{"compound": "gas-phase ion-pair formation e⁻ + Pt(MeCp) → Pt⁻ + MeCp⁺ + e⁻", "method": "PBE0-D3(BJ)//ωB97X-D3(BJ)", "remark": "not checked against measurements; a ground state's spin is unsure", "thermodynamic threshold (T = 0 K) [eV]": 8.63}
{"compound": "the gas-phase ion-pair formation e⁻ + MgMe(NH2) → Mg(NH2)⁺ + CH3⁻ + e⁻", "method": "B2GP-PLYP-D3(BJ)//ωB97X-D3(BJ)", "remark": "not checked against measurements", "thermodynamic threshold (T = 0 K) [eV]": 9.83}
{"compound": "gas-phase ion-pair formation e⁻ + SiH2=NH → SiH2N⁺ (rearranged) + H⁻ + e⁻", "system": "parent molecule: silanimine", "method": "PBE0-D3(BJ)//ωB97X-D3(BJ)", "remark": "not checked against measurements", "thermodynamic threshold (T = 0 K) [eV]": 11.16}
{"compound": "gas-phase ion-pair formation e⁻ + Ti(OMe)4 → Ti(OMe)3⁺ + OCH3⁻ + e⁻", "method": "PBE0-D3(BJ)//ωB97X-D3(BJ)", "remark": "not checked against measurements", "thermodynamic threshold (T = 0 K) [eV]": 9.06}
{"compound": "the gas-phase dissociative ionization e⁻ + InMe(O2CH) → InMe⁺ + O2CH + 2 e⁻", "method": "PBE0-D3(BJ)//ωB97X-D3(BJ)", "remark": "not checked against measurements", "thermodynamic threshold (T = 0 K) [eV]": 10.19}
{"compound": "dissociative (e,2e) reaction of gas-phase SnF₃(NH₂) leading to neutral SnF₂(NH₂) and the F⁺ ion", "method": "B2GP-PLYP-D3(BJ)//ωB97X-D3(BJ)", "remark": "not checked against measurements", "thermodynamic threshold (T = 0 K) [eV]": 21.97}
{"compound": "the gas-phase dissociative electron attachment e⁻ + SOF4 → SF4 + O⁻", "method": "r²SCAN-D4//ωB97X-D3(BJ)", "remark": "not checked against measurements", "thermodynamic threshold (T = 0 K) [eV]": 2.31}
{"compound": "dissociative (e,2e) reaction of gas-phase TeH(SiH₃) leading to neutral Te(SiH₃) and the H⁺ ion", "method": "r²SCAN-D4//ωB97X-D3(BJ)", "remark": "not checked against measurements", "thermodynamic threshold (T = 0 K) [eV]": 16.28}
{"compound": "gas-phase electron-impact dissociative ionization e + SiF₃(NH₃) → SiF₂(NH₃)⁺ + F + 2e", "method": "r²SCAN-D4//ωB97X-D3(BJ)", "remark": "not checked against measurements", "thermodynamic threshold (T = 0 K) [eV]": 12.29}
{"compound": "gas-phase ion-pair formation e⁻ + InMe2(NMe3) → InMe2⁻ + NMe3⁺ + e⁻", "method": "r²SCAN-D4//ωB97X-D3(BJ)", "remark": "not checked against measurements", "thermodynamic threshold (T = 0 K) [eV]": 6.98}
{"compound": "gas-phase formation of the bare Bi⁺ ion via e⁻ + Bi(SiH₃) → Bi⁺ + SiH₃ + 2e⁻", "method": "B2GP-PLYP-D3(BJ)//ωB97X-D3(BJ)", "remark": "not checked against measurements; an atom's spin-orbit lowering may be too small", "thermodynamic threshold (T = 0 K) [eV]": 9.24}
{"compound": "gas-phase dissociative ionization e⁻ + MoCp(NO) → MoCp⁺ + NO + 2 e⁻", "method": "B2GP-PLYP-D3(BJ)//ωB97X-D3(BJ)", "remark": "not checked against measurements; a ground state's spin is unsure", "thermodynamic threshold (T = 0 K) [eV]": 8.88}